First-principles data

Calculations on Ag₃AsI₆ [R3, rhombohedral] with r²SCAN+rVV10 yield an atomic volume of 36.0 Å³ per atom.